First-principles data

* Al2Cr2Li2O7 [P-31c]: PBE+U largest atomic spin magnetic moment 2.810 Bohr magnetons